DFT results

reaction MoHCp(CO)3* → MoCp(CO)3* + H* on Mo(110) / RPBE//rev-vdW-DF2 (remark: it probably has a faster way to split) / barrier height from the adsorbed reactant to the transition state 0.01 eV / E_a,app (from the gas-phase reactant) -2.88 eV
*CH2NC(CH3)NC → *CHNC(CH3)NC + *H over Ru(10-15) / rev-vdW-DF2 (remark: this method missed its lab check) / barrier height from the adsorbed reactant to the transition state 0.61 eV
the reaction EtCpH* → (EtCp)* + H* on Ir(211), EtCpH: 1-ethylcyclopentadiene / rev-vdW-DF2 (remark: this method missed its lab check) / barrier height from the adsorbed reactant to the transition state 0.68 eV / E_a,app (from the gas-phase reactant) -2.81 eV
the reaction Rh(MeCp)* → Rh(cyclo[C(CH2)CHCHCHCH])* + H* on Rh(211) / rev-vdW-DF2 (remark: this method missed its lab check) / barrier height from the adsorbed reactant to the transition state 0.55 eV
HN(CH3)2(a) → N(CH3)2(a) + H(a) on the Si-terminated (112) face of the tetragonal polymorph of MoSi2 / RPBE//rev-vdW-DF2 / barrier height from the adsorbed reactant to the transition state 1.04 eV / E_a,app (from the gas-phase reactant) 0.36 eV